r2SCAN+rVV10 gives a free-standing Hf₀.₅Zr₀.₅O₂ slab (parent phase: polar orthorhombic Pca21, orientation: (011), cation layers: 8) (polar axis ∥ c, Hf–Zr alternating planes, +1.5% biaxial strain, 1(OH⁻ on +P face + H⁺ on −P face) per 39 Å²) (remark: not checked against measurements; the bare film is only metastable) an E(products) − E(reactants) per pair of charges put on the faces when the bare slab takes up H₂O of -3.333 eV.